Calculated properties

* Sc<sub>6</sub>Co<sub>4</sub>NiPd [I4/mmm]: HSE12 calculated band gap 0.00 eV
* Mg5SSe4 [Immm]: DSH calculated band gap 3.07 eV
* BaCuP [P-6m2]: vdW-DF2 (remark: doubtful: the gap is so narrow that the bands may be crossed or inverted) calculated band gap 0.12 eV
* GaAlB<sub>3</sub>N<sub>5</sub> [R3m], -0.75% biaxial strain in the (0001) plane: GGA-PBEsol calculated band gap 2.12 eV
* TeS<sub>2</sub> [R-3m]: HSE06+D3 calculated band gap 0.84 eV
* CaSc<sub>2</sub>SnO<sub>6</sub> [R3], on the lattice of CaY2SnO6: DD-r²SCANH calculated band gap 5.71 eV
* LaCr2Ge2C [P4/mmm]: GGA-PBEsol calculated band gap 0.00 eV
* Mg<sub>2</sub>ZrO<sub>4</sub> [Imma]: HSE calculated band gap 5.51 eV
* Ti2Ni [I4/mmm], on the lattice of Ti2Au: HSE calculated band gap 0.00 eV
* Mg<sub>2</sub>LaZn<sub>2</sub> [I4/mmm], -2% biaxial strain in the (110) plane: DFT-LDA calculated band gap 0.00 eV
* ordered Hf<sub>0.75</sub>Zr<sub>0.25</sub>O<sub>2</sub> [P-4m2], -2.25% biaxial strain in the (100) plane: DFT-LDA calculated band gap 4.06 eV
* BaP<sub>3</sub> [C2/m]: TASK calculated band gap 1.31 eV